DFT results

When the band of the bend of SiH bonded to three Si (2 modes per cell) at the reacting site after the step GeH4(g) → GeH3* + H* (at an adatom and the nearest rest atom (bare Si and bare Si)) on clean Si(111)-2×2 with adatoms (cell covering 1.5 square nanometres) is calculated with rev-vdW-DF2 (remark: not checked against measurements; the product may have lower forms), the infrared band strength per cell for out-of-plane polarisation is 0.0 km/mol. When the gas-phase dissociative electron attachment e⁻ + Hhfac → CF3C(OH)CHCO⁻ (rearranged) + CF3 (parent molecule: hexafluoroacetylacetone (enol)) is calculated with B2GP-PLYP-D3(BJ)//ωB97X-D3(BJ) (remark: not checked against measurements), the thermochemical threshold at 0 K is 0.08 eV. We ran GGA-PBEsol on coherently strained Co on Ir(110) (remark: the same calculation in r2SCAN+rVV10 missed its lab check on wetting; two layers have merged into one denser, buckled layer) and found that its ΔE per atom for adding monolayer 3 from unstrained bulk metal is -0.14 eV. When an In atom (bonded to 6 O at 2.15 to 2.63 Å) in amorphous In-Ga-Zn oxide (In:Ga:Zn = 1:1:4) (defect-free, quenched sample 2) is calculated with r²SCAN (remark: such values missed their lab check, which had only other elements; a learned potential made the glass), the indium-115 quadrupolar coupling C_Q is 58 MHz and the electric-field-gradient (EFG) asymmetry η is 0.16. We ran harmonic transition-state theory on r2SCAN+rVV10//rev-vdW-DF2 on the decomposition of surface-bound CH3CO to surface-bound CH3C and oxygen adatom on Rh(111) (remark: the same calculation in rev-vdW-DF2 missed its lab check on barriers; the slab's lower magnetic state isn't used) and found that its log₁₀ of the forward rate constant k_f (s⁻¹) at 200 °C is -1.3, its log₁₀ of the forward rate constant k_f (s⁻¹) at 300 °C is 1.1, its log₁₀ of the forward rate constant k_f (s⁻¹) at 400 °C is 2.8 and its log10 of the reverse rate constant in s⁻¹ at 300 °C, per site at unit coverages is -2.6. We ran ωB97X-D3(BJ) on gaseous OsS3 (name: osmium trisulfide) and found that its harmonic frequency ω_1 (of 6 modes, lowest first) is 102 1/cm, its harmonic frequency ω_2 (of 6 modes, lowest first) is 172 1/cm, its harmonic frequency ω_3 (of 6 modes, lowest first) is 172 1/cm, its harmonic frequency ω_4 (of 6 modes, lowest first) is 591 1/cm, its harmonic frequency ω_5 (of 6 modes, lowest first) is 600 1/cm and its harmonic frequency ω_6 (of 6 modes, lowest first) is 600 1/cm. We ran r2SCAN on r2SCAN+rVV10 geometries on a surface O atom (bonded to 3 Ru, and to Mo of the adsorbate; 0.1 Å above the adsorbate-free surface's top heavy atom) beside intact adsorbed Mo(NMe2)4 on Ru(0001) with one hcp-bound O atom per four top-layer Ru atoms (2×2 periodicity) (surface coverage 0.99 nm⁻²) (remark: partly dissociated, with a bond stretched by over 18%) and found that its ground-state Bader charge of O is -0.99 e and its Q_Bader of O (final state, incl. core-hole charge) is -0.71 e. When the reaction Ru(acac)2(CO)2 → Ru(acac)2(CO)* + CO (Ru(acac)2(CO)2 = bis(acetylacetonato)dicarbonylruthenium) at a full inhibitor layer of bis(dimethylamino)dimethylsilane (bound by SiMe2(NMe2)2 + H* → SiC4H12N* + C2H7N; 2.1 per nm²), less one molecule per cell, on OH-terminated amorphous SiO2 (4.1 OH nm⁻²) (cell footprint 1.45 nm²) is calculated with r2SCAN+rVV10 (remark: not checked against measurements; an unconfirmed saddle; one patch of a glass that a learned potential made; the reference layer relaxed to a lower form; the slab has a lower form), the transition-state energy relative to the separated reactants is 1.41 eV, the activation barrier from the adsorbed state is 2.49 eV and the shift of the transition-state energy by the inhibitor, inhibited less uninhibited surface, each at its best site is 0.60 eV. When the reaction Si-O + HF → Si-F + H-O of one molecule with one Si-O bond in amorphous Si44O66 cell representing SiOₓ at x = 1.5 (one selected typical bond of 1.63 Å, first shell of 3 O and 1 Si around the attacked Si and 2 Si around the departing O, whose bond angle is 137°) is calculated with PBE0-D3(BJ) on r2SCAN+rVV10 geometries (remark: the same calculation in r2SCAN+rVV10 missed its lab check on reaction energies; the glass is a bond-switching model), the energy of reaction from the separated gas molecule and glass, negative when energetically favored is 0.50 eV. We ran PBEsol ΔSCF on r2SCAN+rVV10 geometries on a surface Cu atom (bonded to H and 9 Cu, and to Si of the adsorbate; 0.1 Å above the adsorbate-free surface's top heavy atom) beside reacted SiHCl3 (split into Cl2HSi (on Cu) and Cl (on Cu)) on bare Cu(111) (coverage 1.14 per nm²) (remark: its lab check passed, but had no case like this; other products may be lower) and found that its copper 2p3/2 electron binding energy below the Fermi level after calibration against a single experimental peak is 933.12 eV and its Cu 2p3/2 core-level shift with respect to the substrate line is 0.31 eV. When the reaction of the SiO2 model cluster SiF3-OSiH3 with OH⁻ and N(CH3)4⁺ in water that breaks the Si–O bond (3 more waters included explicitly, 1 mol dm⁻³ etchant with its components already associated, proceeds associatively) is calculated with PBE0-D3(BJ)/SMD//B3LYP-D4 (remark: this method missed its lab check; the change with temperature is unreliable), the log10 of the Eyring rate constant per bond (s⁻¹) at 80 °C and 1 M preassociated etchant is 2.3. When a Pca2_1 Hf0.5Zr0.5O2 (111) slab in vacuum (5 cation layers) (polar axis c, Hf and Zr in alternate planes, at -3% biaxial strain, with 1 × (OH⁻ added on the positive face and H⁺ added on the negative face) per 43 Å² cell) is calculated with r2SCAN+rVV10 (remark: not checked against measurements), the mean M–(μ_2-O) bond distance on the face with positive bound charge is 2.04 Å, the mean net Bader charge of O coordinated to 2 metal atoms at the positive polar face is -1.30 e, the mean M–(μ_3-O) bond distance on the face with positive bound charge is 2.14 Å, the mean net Bader charge of O coordinated to 3 metal atoms at the positive polar face is -1.32 e, the mean M–(μ_4-O) bond distance on the face with positive bound charge is 2.16 Å and the mean net Bader charge of O coordinated to 4 metal atoms at the positive polar face is -1.34 e.